DFT results

Task: estimate the HSE06 result for B on C's site next to a vacancy of Si in 4H-SiC (space group P63mc) (remark: B_C–v_Si(-2) can rearrange into a lower defect; B_C–v_Si can rearrange into a lower defect).
Answer: magnetic moment (q = -2) 1 μB

In the lab, GeSb2Te4 (layered tetradymite-like, R-3m) shows a formation enthalpy of -79.14 kJ/mol (298 K, silver-saturated, extrapolated from 455-505 K, EMF of galvanic cells).
Q: What does r2SCAN+rVV10 give for GST124 (space group R3m)?
A: The heat of formation is -0.10 eV/atom.

Task: estimate the r2SCAN with HSE06 band edges result for Nd on Na's site in Rb2NaHoF6 (space group I4/m) (in the growth that favours it most).
Answer: ΔHf (EF = E_VBM + Eg/2) -3.76 eV

Task: estimate the r2SCAN with HSE06 band edges result for substitutional Li on the Ca site (Li_Ca) in calcium diselenite (space group Pbca).
Answer: unpaired electron count at charge +2 1, unpaired electron count at charge +1 0.00, unpaired electron count at charge 0 1 and unpaired electron count at charge -1 0.00

Task: estimate the HSE06 result for the Cl vacancy (V_Cl) in octachloronaphthalene (space group P21/c) (Wyck. 4e, frac. coords [0.25, 0.57, 0.26]).
Answer: acceptor ionization energy (0/−) 2.33 eV and (0/−) CTL below the CBM 0.58 eV

Q: What does r2SCAN+rVV10 give for SrBiS2F (space group P4/nmm)?
A: The overall nucleus-to-nucleus thickness of the 2D sheet is 10.66 Å, the single-layer strain on separation from the parent crystal is -0.2 %, the stacking period per layer in the parent crystal is 13.91 Å and the min. interlayer contact length is 3.37 Å.

Q: What does r2SCAN with HSE06 band edges give for the P vacancy (V_P) in SrGe2P2 (space group P42mc) (in the growth regime where the defect forms most readily)?
A: The formation energy in the +1 charge state with the Fermi level at the valence band maximum is 1.01 eV, the formation energy in the 0 charge state with the Fermi level at the valence band maximum is 1.55 eV and the formation energy in the -1 charge state with the Fermi level at the valence band maximum is 2.18 eV.

Q: What does r2SCAN give for a (01-12) slab of holmium oxyfluoride (space group R-3m) (terminated by OF over Ho, from the bulk band edges) (remark: 4f levels left out)?
A: The electron affinity is 1.29 eV.

Task: estimate the HSE06 result for a random alloy of Cu2.667Ag0.333AsS4 (space group Pmn21).
Answer: calculated bandgap energy 0.95 eV

Q: What does r2SCAN+rVV10 with HSE06 band edges give for substitutional In on the Sn site (In_Sn) in TiSnO3 (space group P21/m) (in the growth regime where the defect forms most readily)?
A: The ΔHf (EF = E_VBM + Eg/2) is 0.68 eV.

Task: estimate the r2SCAN result for a (110) slab of LaZn2Al (space group Cmcm) (terminated by La over Al).
Answer: mean in-plane tensile surface stress 1.8 N/m

Q: What does r2SCAN give for a (001) slab of Na2Li2B2O5 (space group Cmcm) (terminated by a half layer of NaO over B, from the bulk band edges)?
A: The electron affinity is -0.33 eV.